Calculated properties

At the WC level, Li3AcSb2 (P-3m1) (on the lattice of Li3AcBi2) shows a theoretical band gap of 0.30 eV. According to PET-OMat-S (machine-learned potential), SrCrO$_2$ (No. 123) (in the unit cell of SrCuO$_2$) has a Voigt–Reuss–Hill shear modulus of 95.05 GPa, a Young's modulus (Voigt–Reuss–Hill average) of 228.3 GPa, a c$_{11}$ of 353.0 GPa, a c$_{12}$ of 74.58 GPa, a c$_{13}$ of 38.94 GPa and a c$_{33}$ of 193.2 GPa. At the PET-OMat-S (machine-learned potential) level, Mn$_3$Al$_4$ (No. 139) shows a c$_{44}$ of 152.7 GPa and a Poisson's ratio (Voigt–Reuss–Hill average) of 0.261. According to GGA-PBEsol, Sc4AgNi2Hg (R-3m) has a minimum optical phonon frequency ω$_{min}$ at the Γ point (imaginary modes negative) of 45.23 cm⁻¹. At the SCAN level, Ag$_3$P$_{11}$ (No. 8) (-1.5% (001) biaxial strain) shows a harmonic average of the effective mass of holes over crystal directions of 0.360 m_e. According to PET-OMat-S (machine-learned potential), TiAg (Pm-3m) has a Voigt–Reuss–Hill shear modulus of 24.30 GPa, a Young's modulus (Voigt–Reuss–Hill average) of 67.65 GPa, a total-energy difference E − E_P4/mmm of 54.44 meV atom⁻¹ and a Poisson's ratio (Voigt–Reuss–Hill average) of 0.392. At the GGA-PBEsol level, MgZrF6 (P4/mmm) (P4/mmm order with 67% unlike pairs) shows an E − E(Fm-3m ordering) of 81.74 meV atom⁻¹. At the GGA-PBEsol level, Cd$_5$ZnS$_3$Te$_3$ (No. 8) shows an effective mass of electrons of 0.08 m_e. According to r2SCAN meta-GGA, Co$_5$Ni$_3$Ag$_2$ (No. 38) (in the unit cell of Co$_5$Ni$_3$Cu$_2$) has a near-Fermi-level density of states (DOS, window half-width ≈ 0.2 eV) of 0.894 states/eV per atom, a spin polarization P close to the Fermi level of -71.37 % and a largest atomic spin magnetic moment of 1.858 μB. According to HSE06 hybrid DFT, ordered BaI$_{1.5}$Br$_{0.5}$ (No. 164) (remark: doubtful: two programs disagree under PBEsol) has an effective mass of electrons of 0.37 m_e. According to GGA-PBEsol, MnPt$_4$Ni$_5$ (No. 83) (remark: doubtful) has a magnetic moment of 0.00 μ_B/atom. According to GGA-PBEsol, ZrS$_2$ (No. 227) has a formation energy per atom of -1.70 eV per atom. Experiment gives ZrS2 (hexagonal, P-3m1) a formation enthalpy of -577.4 kJ/mol, or -1.995 eV/atom (298 K).